Y₅Ga₂O₂ (space group Imma, no. 74) was studied in r2SCAN, where its formation enthalpy equals -1.69 eV/atom.
Within r2SCAN+rVV10, gratonite Pb₉As₄S₁₅ is found to have a formation enthalpy of -0.50 eV/atom.
K2UTeO7 (space group P21/c) was studied in r2SCAN+rVV10, where its formation enthalpy equals -2.31 eV/atom.
Within r2SCAN, KZn4SbO7 (space group P63mc) is found to have a formation enthalpy of -1.70 eV/atom.
SrTi(BO₃)₂ (space group R3̄, no. 148) was studied in r2SCAN, where its formation enthalpy equals -3.05 eV/atom.
Within r2SCAN, IrSn₂ (space group Fm3̄m, no. 225) is found to have a formation enthalpy of -0.30 eV/atom.
HfTe₂ (space group Fd3̄m, no. 227) was studied in r2SCAN, where its formation enthalpy equals -0.97 eV/atom.
Within r2SCAN, GdNiGa3Ge (space group I4mm) is found to have a formation enthalpy of -0.53 eV/atom.
Fe₅Ga₃ (space group Cmmm, no. 65) was studied in r2SCAN+rVV10, where its formation enthalpy equals -0.11 eV/atom.
Within r2SCAN, FeCo₆Ga₅ (space group P3̄m1, no. 164) is found to have a formation enthalpy of -0.20 eV/atom.
Sr₁₅MgGe₁₆O₄₈ (space group I4mm, no. 107) (NM calculation) was studied in r2SCANh, where its formation enthalpy equals -2.41 eV/atom.
Within r2SCAN, Ba(SCN)Cl (space group P2₁/m, no. 11) is found to have a formation enthalpy of -1.31 eV/atom.
fluorite CdF₂ (space group Fm3̄m, no. 225) (NM calculation) was studied in r2SCAN+rVV10, where its formation enthalpy equals -2.53 eV/atom. Measurements on CdF2 (C1 (fluorite), Fm-3m) find a formation enthalpy of -700.4 kJ/mol (298.15 K).
Within r2SCAN+rVV10, ScTe₂ (space group Pnma, no. 62) is found to have a formation enthalpy of -1.10 eV/atom.
Within r2SCAN, Li₂CaSiO₄ (space group I4̄2m, no. 121) is found to have a formation enthalpy of -2.91 eV/atom.
Hf5Ir3 (space group P6122) was studied in r2SCAN, where its formation enthalpy equals -0.87 eV/atom.
Sr14Nb12O42N (space group P-1) (no spin) was studied in r2SCAN, where its formation enthalpy equals -3.13 eV/atom.
Ce₂Zn₁₇ (space group R3̄m, no. 166) was studied in r2SCAN, where its formation enthalpy equals -0.28 eV/atom.
TmAuW₂O₈ (space group P2/c, no. 13) was studied in r2SCAN, where its formation enthalpy equals -2.32 eV/atom.
Zn₂OSe (space group I4̄2d, no. 122) was studied in r2SCANh, where its formation enthalpy equals -1.18 eV/atom.
Within r2SCAN, ZrMnGe₂ (space group Pbam, no. 55) (NM calculation) is found to have a formation enthalpy of -0.39 eV/atom.
Within r2SCAN, Au2GaBO4 (space group I-4) is found to have a formation enthalpy of -1.12 eV/atom.
SnNb(PO₄)₃ (space group R3c, no. 161) was studied in r2SCANh, where its formation enthalpy equals -2.46 eV/atom.
Ti36Ni (space group P-3m1) (no spin) was studied in r2SCAN, where its formation enthalpy equals 0.06 eV/atom.
CrC (space group Fm-3m) (no spin) was studied in r2SCAN, where its formation enthalpy equals 0.28 eV/atom.
Within r2SCAN+rVV10, Cd₃In₂Se₆ (space group R3, no. 146) is found to have a formation enthalpy of -0.70 eV/atom.
Within r2SCAN, BaB4S7 (space group Pmn21) is found to have a formation enthalpy of -0.87 eV/atom.
Within r2SCAN+U, perovskite YFeO₃ is found to have a formation enthalpy of -2.87 eV/atom.
HfNbGe (space group I4/mmm, no. 139) was studied in r2SCAN, where its formation enthalpy equals -0.69 eV/atom.
Within r2SCAN+D4, ScSbSe3 (space group R3m) is found to have a formation enthalpy of -1.09 eV/atom.
Within r2SCAN+rVV10, Si2Te (space group Pmmn) is found to have a formation enthalpy of 0.07 eV/atom.
CsGeTaS₅ (space group P1̄, no. 2) was studied in r2SCAN, where its formation enthalpy equals -1.03 eV/atom.